Simulation summary

magnesium cadmium selenide (Mg3CdSe4) (space group Cm) was studied in PET-OMAD-S (machine-learned potential), where its G_Hill equals 12.01 GPa, its Hill-averaged Young's modulus equals 33.16 GPa, its ω_max(Γ) of the simulation cell equals 298.3 1/cm, its E_mix (ref. CdSe and MgSe, both P63mc) equals 2.863 meV/atom, its ν_VRH equals 0.380 and its v_L (polycrystal) equals 3.988 km/s. the Ti-Ir-Au compound Ti4IrAu (space group P4/mmm) was studied in DFT (PBEsol) (remark: without LO-TO splitting), where its top zone-centre optical mode equals 337 1/cm. Within r2SCAN+SOC, Sr2SnPbSi (space group Pm) (-1.2% biaxial strain in the (010) plane) is found to have a theoretical band gap E_g of 0.00 eV. the Ni-Au-In compound NiAu2In4 (space group R-3m) was studied in hybrid DFT (HSE06), where its volume equals 21.5 Å³ per atom. titanium vanadium silicide (Ti2VSi3) (space group Amm2) (biaxial ε_∥ = +0.8%, (100) plane) was studied in DFT (r2SCAN), where its density of states within about 0.2 eV of the Fermi energy equals 0.578 states/eV per atom, its strain energy equals 1.113 meV/atom and its mean in-plane stress σ_∥ (positive = tensile) equals 1.472 GPa. Within r2SCAN+D3(BJ), W2Mo2S7Se (space group P3m1) (biaxial ε_∥ = -0.75%, (0001) plane) is found to have a strain energy of 1.904 meV/atom and a mean in-plane stress σ_∥ (positive = tensile) of -2.258 GPa. Within DFT (LDA), BiSb3S6 (space group Cm) is found to have a ΔH_f of -0.48 eV per atom. Within PBEsol+D3(BJ), wurtzite cadmium telluride (biaxial ε_∥ = +1%, (11-20) plane) is found to have a lowest optical-branch frequency at the BZ center (negative for an imaginary mode) of 24.36 1/cm. In4GaP3Sb2 (space group R3m) was studied in hybrid DFT (HSE06), where its theoretical band gap E_g equals 0.00 eV. Within sX-LDA, zinc scandium indium oxide (Zn2Sc3InO8) (space group R-3m) (in the Zn2Al3InO8 lattice) is found to have a theoretical band gap E_g of 5.12 eV. Si4C3Ge (space group P-43m) (biaxial ε_∥ = +0.5%, (001) plane) was studied in PET-OMAD-S (machine-learned potential), where its volume equals 12.7 Å³ per atom. Ir7Ga (space group Fm-3m) was studied in DFT (PBEsol), where its density of states within about 0.2 eV of the Fermi energy equals 0.813 states/eV per atom, its G_Hill equals 192.3 GPa, its Hill-averaged Young's modulus equals 487.7 GPa, its C11 equals 534.8 GPa, its C12 equals 257.5 GPa and its C44 equals 239.5 GPa.